DFT results

Formula, Symmetry, Theory, Remark, E_form [eV atom⁻¹]
BT2 (BaTi2O5), C2, LDA, doubtful: it includes the strain energy of another functional's geometry, -3.52